First-principles data

At the r2SCAN+rVV10 level, the band of the O-H stretch of weakly hydrogen-bonded OH bonded to Si (2 modes per cell) at the reacting site before the step O-H* + SiPh(OMe)3 → O-SiPh(OMe)2* + MeOH on α-cristobalite SiO2(101) with 4.9 single silanols per nm² (1.6 nm² cell) (remark: such values missed their lab check in r2SCAN+rVV10) shows an intensity-weighted harmonic frequency ΣI_iω_i/ΣI_i of 3697 1/cm and an ω_harm (D in place of H) of 2692 1/cm.
At the r²SCAN level, interstitially incorporated Ru in amorphous Si2N2O (charge state +2, averaged over the lowest-energy site in each cell) (remark: a learned potential made the glass; the guest binds to a flaw of the glass in some cells) shows a Ru Bader charge of 0.87 e and a net magnetic moment (spin) of 0.7 Bohr magnetons.
According to RPBE on r2SCAN geometries, interstitially incorporated Y in amorphous TiN (largest interstitial voids as initial sites, relaxed, arithmetic mean over sites) (remark: the same calculation in r2SCAN missed its lab check; a learned potential made the glass; the glass settled further at some sites; single hops understate the barrier to diffusion) has a lowest single-hop migration barrier of 1.56 eV and a saddle-point solution energy of the lowest-barrier hop vs. bulk Y of 0.72 eV.
According to r²SCAN, H_i in a-In-Ga-Zn-O (In:Ga:Zn = 5:1:6) (electron chemical potential at the CBM, ½H2 as the reservoir) (remark: a learned potential made the glass; not checked against measurements; some of its traps are shallow in r2SCAN, and may ionise in a larger cell) has a standard deviation of the formation energy over sites, charge state -1 of 0.42 eV.
According to B2GP-PLYP-D3(BJ)//ωB97X-D3(BJ), the reaction IrF2Cl2(g) → IrFCl2(g) + F(g) (remark: not checked against measurements) has a dissociation energy at 0 K of 3.31 eV.
At the HSE06 ΔSCF on r2SCAN geometries level, a Zn atom (neighbours O at 1.91, 1.93 and 2.03 Å; H at 1.60 Å; nearest metal Zn at 2.61 Å; 1.6 Å from the defect) at interstitial H (charge -1; as H on metal; nearest metals Zn at 1.6 Å, Zn at 1.6 Å, Zn at 2.6 Å, Zn at 2.8 Å and Zn at 3.5 Å) in amorphous Ga-Zn-O with Ga:Zn = 1:2 (remark: not checked against measurements; a learned potential made the glass; usually not the lowest form at this charge; includes a lasting rearrangement of the glass; without the cell's charged background, about 0.2 eV higher per unit of positive charge) shows a XPS chemical shift ΔEb of the Zn 2p level relative to its mean in the defect-free film of -0.05 eV.
At the HSE06 on r2SCAN+rVV10 geometries level, Sc-substituted GaN in the layered hexagonal phase, kept flat, with Sc at 8.33% cation-site occupancy (epitaxially strained to the (0001) plane of the wurtzite phase at +2% biaxial strain, single Ga44Sc4N48 SQS) (remark: not checked against measurements) shows a film energy relative to the wurtzite-type film of 421.5 meV per formula unit.
According to harmonic transition-state theory on rev-vdW-DF2, the surface reaction [Mo(CH3C(CH2)(CH3)N)((CH3)3CN)]_ad → [Mo((CH3)3CN)]_ad + [CH3C(CH2)(CH3)N]_ad on the (321) facet of Mo (remark: this method missed its lab check on barriers) has a log10 of the forward rate constant in s⁻¹ at 200 °C of -2.2, a log10 of the forward rate constant in s⁻¹ at 300 °C of 0.4, a log10 of the forward rate constant in s⁻¹ at 400 °C of 2.3 and a base-10 logarithm of the per-site reverse rate constant in s⁻¹ at 300 °C and unit coverages of 2.5.
At the r2SCAN+rVV10 level, a freestanding (111)-oriented Hf0.5Zr0.5O2 thin film 5 cation layers thick, cut from the ferroelectric orthorhombic Pca2_1 phase (clean slab, biaxial strain of -1.5%, polar axis along c, alternating Hf/Zr layers) (remark: not checked against measurements; the k-mesh can miss a band edge) shows an electron affinity of the P+ face measured from the bulk EC of 1.71 eV and an EA (bulk band edge, negative polar face) of 3.87 eV.
According to r²SCAN, substitutional In on the Ga site in corundum-type Ga2O3 has a Q_Bader(In), q = 0 of 1.99 e.
At the ωB97M-V//ωB97X-D3(BJ) level, the ligand-exchange pathway from TiCl4 + Al(C2H5)3 to Ti(C2H5)Cl3 + Al(C2H5)2Cl in the gas phase (remark: not checked against measurements) shows an enthalpy of reaction at 298 K of -40.9 kJ/mol, a reaction Gibbs free energy (T = 100 °C, p = 1 bar) of -49.7 kJ/mol, a reaction Gibbs free energy (T = 200 °C, p = 1 bar) of -52.2 kJ/mol, a reaction Gibbs free energy (T = 300 °C, p = 1 bar) of -54.8 kJ/mol and a reaction Gibbs free energy (T = 400 °C, p = 1 bar) of -57.4 kJ/mol.
At the transition-state theory on rev-vdW-DF2//r2SCAN+rVV10 level, the reaction [C6H4N3]* + HfCp(NMe2)3 → NMe2* + [C6H4N3]Hf(C5H5)(NMe2)2 (HfCp(NMe2)3 = (cyclopentadienyl)tris(dimethylamido)hafnium) at a full inhibitor layer of benzotriazole (bound by benzotriazole + NH2* → C6H4N3* + NH3; 3.4 per nm²), less one molecule per cell, on amorphous Si3N4 with 4.3×10¹⁴ cm⁻² NH2 and 4.3×10¹⁴ cm⁻² NH (surface cell area 1.16 nm², p = 10 Pa) (remark: not checked against measurements; its edge-sharing tetrahedra may be unusually reactive; one patch of a glass that a learned potential made; the slab has a lower form; with estimated vibrations) shows a base-10 logarithm of the per-site net rate in s⁻¹ at 150 °C, assuming no competing reactions of -27.1, a base-10 logarithm of the per-site net rate in s⁻¹ at 250 °C, assuming no competing reactions of -23.1 and a base-10 logarithm of the per-site net rate in s⁻¹ at 350 °C, assuming no competing reactions of -20.4.
According to PBE0-D3(BJ)//ωB97X-D3(BJ), the gas-phase electron–FeBr(CO) collision process yielding the Fe(CO)⁺ fragment ion, a neutral Br atom and 2 free electrons (remark: not checked against measurements) has a thermodynamic threshold energy at 0 K of 10.99 eV.
According to binary-encounter-Bethe (BEB) theory on Hartree-Fock orbitals with an ωB97M-V threshold, gaseous SiF4(thf) (name: tetrafluoro(tetrahydrofuran)silicon) (remark: not checked against measurements) has a total electron impact ionisation cross-section at 12 eV of 0.0861 Å², a total electron impact ionisation cross-section at 15 eV of 0.579 Å², a total electron impact ionisation cross-section at 20 eV of 2.68 Å², a total electron impact ionisation cross-section at 30 eV of 7.87 Å², a total electron impact ionisation cross-section at 50 eV of 13.4 Å² and a total electron impact ionisation cross-section at 70 eV of 15.4 Å².
According to RPBE ΔSCF on r2SCAN+rVV10 geometries, a surface Ru atom (bonded to H and 9 Ru, and to C of the adsorbate; level with the adsorbate-free surface's top heavy atom) beside reacted EtI (split into C2H5 (on Ru) and I (on Ru)) on clean Ru(0001) (areal coverage of 0.99 per square nanometer) (remark: its lab check passed, but had no case like this; other products may be lower) has an EB(Ru 3d5/2) (EF = 0, calibrated to one experimental line) of 279.79 eV and a Ru 3d5/2 relative binding energy (substrate line set to zero) of -0.21 eV.
According to r2SCAN-D4/SMD//B3LYP-D4 with no outer waters, the aqueous conversion of [NiCl3(OH)(H2O)]²⁻ (distorted trigonal bipyramidal, triplet) to [NiCl3(OH)(H2O)2]²⁻ (octahedral, triplet) (balanced by liquid water) (remark: not checked against measurements; a species may have a lower form) has a standard ΔG at 25 °C of 14.9 kJ/mol.
According to r2SCAN+rVV10, polar orthorhombic (Pca21) Hf0.5Zr0.5O2 with Sc on 6.25% of the cation sites and compensating vacancies on 1.56% of the O sites ((111) film at -1% biaxial strain, one quasi-random Hf15Zr15Sc2O63 cell, lowest unconstrained path found for polarization reversal in 32 formula units) has a cell volume per cation at the saddle point of 33.69 Å^3 and a theoretical band gap Eg (at the transition state) of 4.2 eV.
At the r²SCAN level, monoclinic P21/c-phase ZrO2 containing Ce on 12.5% of the cation sites, with the dopants filling one cation plane and then the adjacent one, normal to the polar phase's c axis (fully relaxed Zr28Ce4O64 supercell) (remark: not checked against measurements) shows a direction-averaged optical permittivity of 5.07.
At the harmonic transition-state theory on rev-vdW-DF2 level, the reaction TaCp(CO)4* → Ta(CO)4* + (Cp)* on Al-terminated Al3Ta(110) (remark: this method missed its lab check on barriers) shows a log10 of the forward rate constant in s⁻¹ at 200 °C of 6.0, a log10 of the forward rate constant in s⁻¹ at 300 °C of 7.3, a log10 of the forward rate constant in s⁻¹ at 400 °C of 8.3, a base-10 logarithm of the per-site reverse rate constant in s⁻¹ at 300 °C and unit coverages of -3.3 and a log10 of the reactive sticking probability at 300 °C of -3.9.
At the r2SCAN+rVV10 level, tetrakis(dimethylamido)zirconium adsorbed on a full inhibitor layer of butanethiol (bound by BuSH → C4H9S* + ½ H2; 6.1 per nm²) on bare Cu(111) (1.48 nm² cell) shows a shortest H···H distance between the molecule and an inhibitor of 2.26 Å, a precursor Zr height relative to the top of the undisturbed layer (highest heavy atom) of 4.5 Å and a net Bader charge on the adsorbed molecule of 0.01 e.
At the non-spin-polarized r2SCAN+rVV10//rev-vdW-DF2 level, the reaction SiH2I2* → SiHI2* + H* on tetragonal MoSi2(112) (remark: the same calculation in rev-vdW-DF2 missed its lab check; these minima needn't be the lowest) shows an activation barrier of the forward step, referenced to the local minimum just before the saddle point of 0.207 eV and a barrier of the reverse reaction from the nearest minimum on the product side of the transition state of 1.117 eV.
At the r²SCAN level, Cu on Al's site in alpha-Al2O3 in R-3c (in its lowest form at each charge) (remark: the supercell may bias an open shell's anisotropy; not checked against measurements) shows a dE_f/dε_∥ ((001) biaxial strain, tension positive, charge state -1, EF = E_VBM) of -219 meV/%, a minimum ∂E_form/∂ε over orientations, uniaxial tension along [100] with lateral relaxation, charge state -1, Fermi level at Ev of -100 meV/% and a max. dE_f/dε over orientations (uniaxial stress ∥ [100], tensile ε > 0, q = -1, EF = E_VBM) of -53 meV/%.
According to LDA on r2SCAN geometries, slip by 1/2[1-10] on (111) in SiC in F-43m (shuffle plane, p-type with a carrier density of 10×10²⁰ cm⁻³) (remark: not checked against measurements) has an unstable SFE with out-of-plane relaxation only of 3755 mJ/m².
At the r2SCAN+rVV10 level, HCHO adsorbed on Ir(111), with a quarter layer of O in fcc hollows (2×2) (coverage 0.98 per nm², intact) (remark: not checked against measurements; at best metastable, as a reacted form is lower in r2SCAN+rVV10) shows an adsorption energy, defined as E(adsorbate/surface) − E(surface) − E(free adsorbate) of -1.07 eV.